Calculated properties

Compound, Space group, Case, Functional, Result
Ca3Fe3SbSi2O14, "P321, no. 150", -, r2SCAN+U+rVV10, theoretical min. direct gap 3.21 eV
CaNb3O6, Immm, -, HSE06, theoretical min. direct gap 0.49 eV
BaAgScTe3, "Cmcm, no. 63", -, r2SCAN, V/N 31 Å3/atom
L12 Ni3Pt, -, (111) surface plane, r2SCAN, specific surface energy 1.9 J/m2
BaAgO2, P4/mmm, -, PBEsol, line resistivity at 8 nm linewidth and 300 K (square cross-section) 19.3 μΩ-cm
AgSe, "C2/m, no. 12", -, optB86b-vdW, mass per unit volume 6.59 g/cm^3; signed distance to the hull of all other phases (positive above) 83 meV/atom; DOS at E_F 0.22 per eV per atom
Al4GeO8, C2/m, -, r2SCAN, "r2SCAN-BTE κ_l ∥ a at 300 K 16.35 W/(m K); κ_L along b at 300 K (r2SCAN, phonon BTE) 41.34 W/(m K); κ_ph ∥ c (300 K, BTE, r2SCAN) 20.22 W/(m K); mean free path above which phonons carry half of the heat at 300 K (Boltzmann transport, r²SCAN) 51.1 nm; directionally averaged lattice thermal conductivity κ_l at 300 K for a monoisotopic composition (Peierls–Boltzmann equation, r2SCAN) 27.34 W/(m K); four-phonon contribution to the total scattering rate of heat-carrying phonons at 300 K (BTE, r2SCAN) 2.7 %"
BaAl4O7, "Pnma, no. 62", "temperature: 300, mass of: Ba, mass: 46.0", "Boltzmann equation in r2SCAN, with Ba's mass set to 46", "mean phonon Γ/ω at 300 K (r2SCAN BTE, atomic mass of one species altered) 2.71 %; coherence fraction κ_C/(κ_P + κ_C) at 300 K from r2SCAN BTE calculations with one element's mass modified 30.25 %; 4-phonon to total scattering rate ratio τ_4ph⁻¹/τ_tot⁻¹ for heat-carrying modes with one element's mass rescaled (phonon BTE, r2SCAN, 300 K) 13.6 %; mean free path above which phonons carry half of the heat at 300 K (Boltzmann transport equation, r²SCAN, altered mass for one element) 2.7 nm"
LiNi4O5, "I4/m, no. 87", -, r2SCAN+U, formation energy from the elements -1.3 eV/atom
CaTm2O4, Pnma, -, HSE06, V/N 13 Å3/atom
LiSrBi, "Pnma, no. 62", -, r2SCAN, V/N 29 Å3/atom
HfTaN2, "Pbcm, no. 57", -, r2SCAN, formation energy from the elements -1.5 eV/atom
InAlSb2, "I-42d, no. 122", -, r2SCAN's bands fitted to HSE06's (with spin-orbit coupling), "band-gap energy of the bands employed, from HSE06 with spin-orbit coupling (SOC) 1.15 eV"
Mn2FeGa, "Imm2, no. 44", -, r2SCAN+DMFT at 600 K with a fixed double counting, DMFT-calculated visible light transmission (VLT) through a 10 nm metal layer 22 %; PM-phase bandgap E_g in the DMFT calculation of optical spectra 0.0 eV; ∫σ_DMFT(ω)dω/∫σ_band(ω)dω for ħω below 0.5 eV 60 %; DMFT absorption coefficient at 5000 nm 24.4 per μm; 5000 nm optical reflectivity within DMFT 81 %; share of incident solar energy absorbed by a flat surface in DMFT 38.6 %
Sr2CaPd, Pnma, -, r2SCAN, magnetization M 0.0 Bohr magnetons per atom
PbHgSe, "Cmme, no. 67", -, r2SCAN+rVV10, mass per unit volume 9.59 g/cm^3; signed distance to the hull of all other phases (positive above) 54 meV/atom; energy of cohesion 2.58 eV/atom; DOS at E_F 0.09 per eV per atom